First-principles data

- Sc$_{2}$CoAs (Amm2), -1.2% biaxial strain parallel to (010): MACE-MPA-0 (machine-learned potential) volume per atom 17.2 A^3/atom
- MoCu3Te4 (P-43m): r2SCAN meta-GGA volume per atom 25.6 A^3/atom
- MnGeO$_{2}$ (Cmc2$_{1}$), -2% biaxial strain parallel to (010): r2SCAN+rVV10 volume per atom 12.9 A^3/atom
- Si$_{3}$Ge$_{4}$ (C2/m), under 1 GPa: Tersoff (force field) volume per atom 21.2 A^3/atom